DFT results

crystal  case  functional  remark  Mo Bader charge (ground state) [e]  q_Bader(Mo) with the core hole (hole charge included) [e]
Mo(110) (clean surface)  surface Mo atom (bonded to 10 Mo, and to C and Al of the adsorbate; 0.2 Å above the adsorbate-free surface's top heavy atom) beside the adsorbed product of the step AlMe3 → AlMe2* + Me*, adsorbed at an areal density of 0.89/nm²  r2SCAN on r2SCAN+rVV10 geometries  the product may have lower forms  0.19  -0.27